crystal; case; method; remark; result
clean m-HfO2(-111); "surface Hf atom (bonded to 6 O, and to F of the adsorbate; 0.8 Å below the adsorbate-free surface's top heavy atom) beside the adsorbed product of the step MoF6 → MoF5* + F*, areal coverage of 0.76 per square nanometer"; PBEsol ΔSCF on r2SCAN+rVV10 geometries; "its lab check passed, but had no case like this; the product may have lower forms; less sure for a transition metal in a compound"; XPS chemical shift of Hf 4f7/2 from the substrate component 0.15 eV
dehydrated amorphous SiO2 with strained, exposed Si sites and 1.4 free OH/nm²; Hf atom (bonded to O and 11 C, and to O of the surface) of intact adsorbed Hf(MeCp)2Me(OMe), areal coverage of 0.69 per square nanometer; HSE06 ΔSCF on r2SCAN+rVV10 geometries; "not checked against measurements; one small patch, and a learned potential made the glass; the surface is metastable, as it has a lower form; less sure for a transition metal in a compound"; core-level Hf 4f7/2 binding-energy shift (relative to Hf bonded to O and 11 C in gaseous Hf(MeCp)2Me(OMe)) 0.50 eV